formula  method  remark  E_m of the Si–vacancy complex on Ir sites, ∥ [1-10] [eV]  E_m of the Si–vacancy complex on Ir sites, ∥ [33-2] [eV]
diffusion of Si along the Σ11 (113)[1-10] symmetric tilt GB in fcc Ir  DFT-r2SCAN  this method missed its lab check  1.50  2.02